Computed values

r2SCAN on r2SCAN+rVV10 geometries run on adsorbate-free β-Si3N4(10-10), surface Si atom (bonded to 3 N, and to O of the adsorbate; 0.4 Å above the adsorbate-free surface's top heavy atom; one of 2 alike) beside intact adsorbed O3, areal coverage of 0.76 per square nanometer (remark: a bond of the surface opens) finished: Bader charge of Si (ground state) = 3.10 e, Bader charge of Si (with the core hole, counting its charge) = 3.12 e, range of the initial-state Si 2p3/2 shifts over the like atoms (highest less lowest) = 0.11 eV
r2SCAN on r2SCAN+rVV10 geometries run on (2×1)-reconstructed Si0.5Ge0.5(100) with each dimer atom capped by a single Cl, surface Si atom (bonded to Si and 2 Ge, and to C of the adsorbate; 2.0 Å below the adsorbate-free surface's top heavy atom) beside reacted AlEt3 (split into C4H10AlCl (with Cl from the slab, with no bond to the surface) and C2H5 (on Si)), areal coverage of 0.82 per square nanometer (remark: one random arrangement of the alloy; other products may be lower) finished: Bader charge of Si (ground state) = 1.06 e, Bader charge of Si (with the core hole, counting its charge) = -0.23 e
r2SCAN on r2SCAN+rVV10 geometries run on Si(100)-(2×1), with one Cl on each dimer atom, surface Si atom (bonded to Cl and 2 Si, and to B of the adsorbate; 1.8 Å below the adsorbate-free surface's top heavy atom) beside reacted BH3 (inserted into a surface Si-Si bond), coverage 0.85 per nm² (remark: other products may be lower) finished: Bader charge of Si (ground state) = 1.38 e, Bader charge of Si (with the core hole, counting its charge) = 0.17 e